DFT results

ordered In$_{0.25}$Al$_{0.75}$Sb [P$\bar{4}$3m]; r²SCAN and r²SCAN+rVV10; maximum polar LO phonon wavenumber: 331 1/cm
Hf$_{2}$V$_{3}$Ir [R$\bar{3}$m]; PBEsol with spin–orbit coupling; ħω_p,a: 3.0 eV; c-axis plasma frequency: 3.3 eV